crystal  system  theory  remark  result
gaseous C6H5I  name: iodobenzene  ωB97M-V//ωB97X-D3(BJ)  -  E(cation, optimized) − E(cation, neutral geometry) -0.12 eV
gaseous WO2(OEt)2  name: diethoxodioxotungsten  ωB97M-V//ωB97X-D3(BJ)  -  E(cation, optimized) − E(cation, neutral geometry) -0.60 eV
gaseous AlH3(AsH3)  name: (arsine)trihydridoaluminium  ωB97M-V//ωB97X-D3(BJ)  -  E(cation, optimized) − E(cation, neutral geometry) -1.15 eV
gaseous TaFCl  name: chlorofluorotantalum  ωB97M-V//ωB97X-D3(BJ)  a ground state's spin is unsure  E(cation, optimized) − E(cation, neutral geometry) -0.52 eV; energy change of the anion on relaxation from the neutral geometry -0.02 eV
gaseous InH3(NMe3)  name: trihydrido(trimethylamine)indium  ωB97M-V//ωB97X-D3(BJ)  -  ΔE for relaxation of the cation from the neutral geometry to a weakly bound fragment complex -0.92 eV
gaseous RuH2F2  name: difluorodihydridoruthenium  ωB97M-V//ωB97X-D3(BJ)  -  change in cation energy upon geometry optimization from the neutral structure (cation rearranges) -1.96 eV; energy change of the anion on relaxation from the neutral geometry -0.53 eV
gaseous AcOnBu  name: butyl acetate  ωB97M-V//ωB97X-D3(BJ)  -  change in cation energy upon geometry optimization from the neutral structure (cation rearranges) -1.27 eV
gaseous Ta(SiMe3)Cl4  name: tetrachloro(trimethylsilyl)tantalum  ωB97M-V//ωB97X-D3(BJ)  -  change in cation energy upon geometry optimization from the neutral structure (cation rearranges) -1.88 eV; energy change of the anion on relaxation from the neutral geometry -0.44 eV
gaseous ZnEt2(OH2)  name: aquadiethylzinc  ωB97M-V//ωB97X-D3(BJ)  -  E(cation, optimized) − E(cation, neutral geometry) -0.68 eV
gaseous GaHEt2  name: diethylhydridogallium  ωB97M-V//ωB97X-D3(BJ)  -  E(cation, optimized) − E(cation, neutral geometry) -0.79 eV
gaseous IrH  name: iridium monohydride  ωB97M-V//ωB97X-D3(BJ)  -  E(cation, optimized) − E(cation, neutral geometry) 0.00 eV; energy change of the anion on relaxation from the neutral geometry 0.00 eV
gaseous TeOBr2  name: dibromooxotellurium  ωB97M-V//ωB97X-D3(BJ)  -  E(cation, optimized) − E(cation, neutral geometry) -0.29 eV; energy change of the anion on relaxation from the neutral geometry -1.72 eV
gaseous InMe(dmp)  name: (3-dimethylaminopropyl)(methyl)indium  ωB97M-V//ωB97X-D3(BJ)  -  E(cation, optimized) − E(cation, neutral geometry) -1.06 eV; energy change of the anion on relaxation from the neutral geometry -0.46 eV
gaseous AlMeBr  name: bromo(methyl)aluminium  ωB97M-V//ωB97X-D3(BJ)  -  E(cation, optimized) − E(cation, neutral geometry) -0.93 eV; energy change of the anion on relaxation from the neutral geometry -0.41 eV
gaseous Ti(CF3)(OMe)3  name: trimethoxo(trifluoromethyl)titanium  ωB97M-V//ωB97X-D3(BJ)  -  E(cation, optimized) − E(cation, neutral geometry) -1.24 eV; energy change of the anion on relaxation from the neutral geometry -1.05 eV
gaseous HfH2Cl  name: chlorodihydridohafnium  ωB97M-V//ωB97X-D3(BJ)  -  E(cation, optimized) − E(cation, neutral geometry) -0.53 eV
gaseous NBr2  name: nitrogen dibromide  ωB97M-V//ωB97X-D3(BJ)  -  E(cation, optimized) − E(cation, neutral geometry) -0.21 eV; energy change of the anion on relaxation from the neutral geometry (anion consists of weakly bound fragments) -0.43 eV
gaseous Rh(allyl)(CO)3  name: (allyl)tricarbonylrhodium  ωB97M-V//ωB97X-D3(BJ)  -  E(cation, optimized) − E(cation, neutral geometry) -0.66 eV
gaseous InMe2(NH3)  name: amminedimethylindium  ωB97M-V//ωB97X-D3(BJ)  -  E(cation, optimized) − E(cation, neutral geometry) -1.07 eV; energy change of the anion on relaxation from the neutral geometry (anion consists of weakly bound fragments) -0.50 eV
gaseous SiCl2(AsH3)  name: (arsine)dichlorosilicon  ωB97M-V//ωB97X-D3(BJ)  -  E(cation, optimized) − E(cation, neutral geometry) -0.73 eV
gaseous AlH(iBu)  name: hydrido(isobutyl)aluminium  ωB97M-V//ωB97X-D3(BJ)  -  E(cation, optimized) − E(cation, neutral geometry) -1.02 eV; energy change of the anion on relaxation from the neutral geometry -0.38 eV
gaseous AlMe3(NMe3)  name: trimethyl(trimethylamine)aluminium  ωB97M-V//ωB97X-D3(BJ)  -  E(cation, optimized) − E(cation, neutral geometry) -0.98 eV
gaseous P(SiH3)3  name: tris(silyl)phosphine  ωB97M-V//ωB97X-D3(BJ)  -  E(cation, optimized) − E(cation, neutral geometry) -1.13 eV